monoclinic Al<sub>45</sub>V<sub>7</sub>(001) slab (space group C2/m, monoclinic), terminated by VAl<sub>6</sub> over Al by r2SCAN meta-GGA -> vacuum work function 4.47 eV
orthorhombic AgF<sub>4</sub>NaZn (space group Imma, orthorhombic), substitutional aluminum impurity at the zinc site (Al<sub>Zn</sub>) by HSE06 hybrid DFT -> (1+/0) charge transition level above the VBM 3.58 eV, (1+/0) charge transition level below the CBM 0.20 eV
InP<sub>1−x</sub>As<sub>x</sub> (x = 0.111) (space group F-43m, cubic), random solid solution by r2SCAN+rVV10 -> mixing energy 1.6 meV per atom, ΔH<sub>mix</sub>/[x(1 − x)] 0.032 eV per shared site, volumetric mass density 4.86 g/cm3, volume expansion relative to Vegard's rule 0.0 %
Ag2SnTeSe2 (space group Cmc21), (110) surface, ending in AgSnTeSe over Ag by r2SCAN+rVV10 -> isotropic surface stress f (tensile positive) 0.5 N/m
α-MgO<sub>4</sub>S(112) slab, terminated by O over O and O, from the bulk band edges by r2SCAN meta-GGA -> valence band maximum below the vacuum level 8.58 eV
β-Ga<sub>2</sub>O<sub>3</sub> (space group C2/m, monoclinic), complex of a substitutional carbon impurity at the oxygen site and a substitutional fluorine impurity at the oxygen site (C<sub>O</sub>–F<sub>O</sub>) by HSE06 hybrid DFT -> (1+/1−) charge transition level above the VBM 3.14 eV, (1+/1−) charge transition level below the CBM 1.05 eV
scheelite-type BaMoO<sub>4</sub>(101) slab, terminated by Ba over O by r2SCAN meta-GGA -> γ<sub>surf</sub> 0.54 J/m^2
orthorhombic CCo<sub>3</sub>(010) slab (space group Pnma, orthorhombic), terminated by Co over CoC by r2SCAN meta-GGA -> outward relaxation of surface Co atoms relative to the slab center -0.06 Å
o-HfO<sub>2</sub> (space group Pca2<sub>1</sub>, orthorhombic), substitutional boron impurity at the hafnium site (B<sub>Hf</sub>) by r2SCAN with HSE06 band edges -> emission FWHM at 300 K for electron capture in charge state 0 0.69 eV
intermetallic Nd2Ni2Al (101) surface (space group Immm), a half-occupied layer of Al termination above Nd by r2SCAN meta-GGA -> vacuum work function 3.01 eV
monoclinic Ag<sub>2</sub>FeS<sub>4</sub>Si(010) slab (space group Pc, monoclinic), terminated by S over AgFeS by r2SCAN meta-GGA -> local magnetic moment of the topmost Fe atoms 3.25 Bohr magnetons
orthorhombic BiO<sub>4</sub>Ta(010) slab (space group Pnna, orthorhombic), terminated by a half layer of Bi over O, from the bulk band edges by r2SCAN meta-GGA -> electron affinity 1.71 eV